First-principles data

| Crystal | Space group | Case | Method | Remark | Result |
|---|---|---|---|---|---|
| AsTi | P63/mmc | +1.5% uniaxial strain along [11-20] | DFT-r2SCAN | - | density of states N(E) averaged over approximately E_F ± 0.2 eV 0.470 states/eV per atom; strain energy per atom 1.884 meV/atom; uniaxial stress σ (positive in tension) 2.305 GPa |
| CaRhNiSi2 | I-4m2 | -1.2% uniaxial strain along [110] | DFT-HSE06 | - | density of states N(E) averaged over approximately E_F ± 0.2 eV 0.409 states/eV per atom; strain energy per atom 0.960 meV/atom; uniaxial stress σ (positive in tension) -1.537 GPa |
| S2Se4V3 | P-3m1 | - | TM | - | density of states N(E) averaged over approximately E_F ± 0.2 eV 0.460 states/eV per atom; spin polarization near the Fermi level 33.99 %; maximum local spin moment 1.049 Bohr magnetons |
| Al2Mn | P6/mmm | - | rSCAN | not the ground state | density of states N(E) averaged over approximately E_F ± 0.2 eV 0.533 states/eV per atom; Fermi velocity averaged over the Fermi surface 5.061 10⁵ m/s; spin polarization near the Fermi level -22.67 %; maximum local spin moment 3.453 Bohr magnetons |
| BaHg3La2 | P4/mmm | - | WC | - | density of states N(E) averaged over approximately E_F ± 0.2 eV 1.011 states/eV per atom |
| BPd | Cmcm | - | DFT-PBEsol | - | density of states N(E) averaged over approximately E_F ± 0.2 eV 0.332 states/eV per atom; Fermi velocity averaged over the Fermi surface 5.471 10⁵ m/s |
| AsPtSr | I41md | - | DFT-PBEsol | - | density of states N(E) averaged over approximately E_F ± 0.2 eV 0.385 states/eV per atom; free-carrier plasma energy averaged over all directions 3.572 eV; unscreened plasma energy in the basal plane 3.739 eV; ω_p ∥ c 3.211 eV; ρ × λ (directional average) 21.20 10⁻¹⁶ Ω m²; ρλ perpendicular to the c-axis 18.71 10⁻¹⁶ Ω m² |
| Mo2N4NbRu | P3m1 | - | DFT-HSE06 | - | density of states N(E) averaged over approximately E_F ± 0.2 eV 0.399 states/eV per atom |
| GaNiSn | F-43m | - | rSCAN | - | density of states N(E) averaged over approximately E_F ± 0.2 eV 0.318 states/eV per atom; Fermi velocity averaged over the Fermi surface 10.32 10⁵ m/s |
| L12 AgPt3 | Pm-3m | +1.6% uniaxial strain along [001] | DFT-r2SCAN | - | density of states N(E) averaged over approximately E_F ± 0.2 eV 0.883 states/eV per atom; Fermi velocity averaged over the Fermi surface 4.354 10⁵ m/s; strain energy per atom 1.429 meV/atom; uniaxial stress σ (positive in tension) 1.816 GPa |
| Al3W | P4/mmm | - | DFT-PBEsol | doubtful | density of states N(E) averaged over approximately E_F ± 0.2 eV 0.492 states/eV per atom; Fermi velocity averaged over the Fermi surface 5.954 10⁵ m/s |
| CoZr5 | P4/mmm | +3% shear strain between [100] and [001] | rMS-RPBEl | - | density of states N(E) averaged over approximately E_F ± 0.2 eV 1.122 states/eV per atom |
| Y3Co2Ga | P4/mmm | -2.25% biaxial strain in the (001) plane, other dimensions held | AM05 | - | density of states N(E) averaged over approximately E_F ± 0.2 eV 0.608 states/eV per atom; spin polarization near the Fermi level 9.17 %; maximum local spin moment 0.555 Bohr magnetons |
| CCuIrY2 | P4/mmm | on the lattice of Y2IrAuC | DFT-HSE06 | - | density of states N(E) averaged over approximately E_F ± 0.2 eV 0.293 states/eV per atom |
| TaMo2SiC4 | P3m1 | - | LDA+SOC | - | density of states N(E) averaged over approximately E_F ± 0.2 eV 0.269 states/eV per atom |
| InAl2 | R-3m | - | DFT-r2SCAN | - | density of states N(E) averaged over approximately E_F ± 0.2 eV 0.351 states/eV per atom; free-carrier plasma energy averaged over all directions 7.716 eV; unscreened plasma energy in the basal plane 6.965 eV; ω_p ∥ c 9.033 eV; ρ × λ (directional average) 10.89 10⁻¹⁶ Ω m²; ρλ perpendicular to the c-axis 13.31 10⁻¹⁶ Ω m² |